Formula, Space group, System, Functional, E_form [eV/atom], measured
CsLu2In8, P4/mmm, spin-restricted, GGA-PBE, -0.2, -
bismuth selenoiodide (BiSeI), P3m1, -, r2SCAN+rVV10, -0.5, BiSeI (Pnma): formation enthalpy -27.2 kcal/mol (vapour pressure measurement)
hafnon (hafnium silicate), -, -, r²SCAN, -3.5, "formation enthalpy -2050.6 kJ/mol, or -3.5422 eV/atom (hafnon (zircon structure), 298 K, drop solution calorimetry)"
lutetium monosilicide (LuSi), I4_1/amd, -, GGA-PBE, -0.8, -
HfNiGa2, I4mm, -, r²SCAN, -0.6, -
3C-SiC, F-43m, -, r2SCAN+rVV10, -0.3, "formation enthalpy -65.3 kJ/mol, or -0.338 eV/atom (cubic, beta, 298.15 K)"
Na3ScV2O8, C2/m, -, r²SCAN, -2.7, -
LuCu2InO4, R-3m, -, r²SCAN, -1.9, -
BaAgAs, P6_3/mmc, -, GGA-PBE, -0.8, -
Lu3Ni7B2, P6_3/mmc, -, r²SCAN, -0.5, -
Er2Co2Tl, Cmmm, -, r²SCAN, -0.3, -
LaOsGe2, P2_1/m, -, r²SCAN, -0.6, -
CsZr2Sn2Te2, I4/mmm, -, r²SCAN, -0.8, -
CsNiAs, Pnma, -, r²SCAN, -0.5, -
lead(IV) sulfide (PbS2), I4/mcm, -, r2SCAN+rVV10, -0.4, -
CsIrPtGe3, P3m1, -, r2SCAN+rVV10, -0.2, -
MgPt6Ag, Fm-3m, -, GGA-PBE, -0.3, -
Sn17GeSe36, P-3m1, -, r2SCAN+rVV10, -0.4, -
KCu2Au4, P4/mmm, -, GGA-PBE, -0.1, -
Ti4N5, P-1, -, r²SCAN, -1.7, -
B4O5S, P1, -, r2SCAN+rVV10, -2.2, -
Ho2NiPd2Sb2, P-4m2, -, GGA-PBEsol, -0.9, -
HeTi4Al4, I4/mmm, -, r²SCAN, 0.1, -
Mg3IrPd2, Cmmm, -, r²SCAN, -0.6, -
cubic tin dioxide, Pa-3, -, r²SCAN, -1.8, "SnO2 (tetragonal, P42/mnm): formation enthalpy -580.7 kJ/mol (298 K)"
Rb2Pt, Fm-3m, -, rev-vdW-DF2, 0.0, -
PaRu3, Pm-3m, -, GGA-PBE, -0.4, -
Ba3MgTe2S3, P6_3/mcm, -, r2SCAN+rVV10, -1.9, -
AcCo, Cmcm, no spin, GGA-PBE, 0.0, -
BaPtGe, P2_13, -, GGA-PBE, -0.9, -
PtBi2, P-3m1, -, r²SCAN, -0.2, -
niobium oxide dibromide (NbOBr2), C2, -, r2SCAN+D4, -1.8, -